compound, symmetry, case, theory, remark, midgap formation energy [eV]
Sr4AlNbO8, P21/c, "Nb vacancy, in the growth that favours it most", r²SCAN with HSE06 band edges, further charges may be stable, 3.34
monoclinic Ba2Y2O5, C2/m, "substitutional K on the Ba site (KBa), at the chemical potential limit most favorable to the defect", r²SCAN with HSE06 band edges, -, -0.41
tetragonal Cd2SnSiP4, I-4, "substitutional Mn on the Sn site (MnSn), at the chemical potential limit most favorable to the defect", r²SCAN with HSE06 band edges, further charges may be stable, 1.13
orthorhombic NbOF3, Cmcm, "H interstitial (H_i), at the chemical potential limit most favorable to the defect", r²SCAN+rVV10 with HSE06 band edges, -, -1.04
beta-Si3N4, -, "substitutional Er on the Si site (ErSi), at the chemical potential limit most favorable to the defect", r²SCAN with HSE06 band edges, -, 2.84
theta-Al2O3, C2/m, "Ti on Al's site, site 4i at 0.34 0 0.18, in the growth that favours it most", r²SCAN with HSE06 band edges, -, 0.13
BaCaO2, Pnma, "interstitial O, in the growth that favours it most", r²SCAN with HSE06 band edges, further charges may be stable, 0.80
double perovskite Sr2MgUO6, -, "substitutional Nb on the U site (NbU), at the chemical potential limit most favorable to the defect", r²SCAN with HSE06 band edges, -, 0.40
monoclinic SrAl2GeO6, C2/c, "substitutional Ni on the Al site (NiAl), at the chemical potential limit most favorable to the defect", r²SCAN with HSE06 band edges, -, 1.29
monoclinic Al4TiO8, C2/m, "substitutional vanadium on the Ti site, at the chemical potential limit most favorable to the defect", r²SCAN with HSE06 band edges, -, -0.05
cubic YAlF6, Fm-3m, "native F interstitial (F_i), at the chemical potential limit most favorable to the defect", r²SCAN with HSE06 band edges, -, -0.11
monoclinic SrSiN2, P2_1/c, "substitutional O on the N site (ON), 4e (0.29, 0.09, 0.92), under optimal growth conditions for forming this defect", r²SCAN with HSE06 band edges, -, 0.54
triclinic CaZrGeO5, P-1, "substitutional Al on the Zr site (AlZr), Wyckoff site 1a, (x, y, z) = (0, 0, 0), atomic chemical potentials minimizing the defect formation energy", r²SCAN with HSE06 band edges, further charges may be stable, 0.84
LiTaO3, Pnma, "W on Ta's site, in the growth that favours it most", r²SCAN with HSE06 band edges, -, -0.42
triclinic Ti2O(PO4)2, P-1, "substitutional Nb on the Ti site (NbTi), most favourable growth environment for this defect, position 2i, (x, y, z) = (0.28, 0.77, 0.15)", r²SCAN with HSE06 band edges, further charges may be stable, -0.78
orthorhombic BaMgO2, Cmcm, "Ba-on-Mg antisite defect (BaMg), at the chemical potential limit most favorable to the defect", r²SCAN with HSE06 band edges, -, 1.86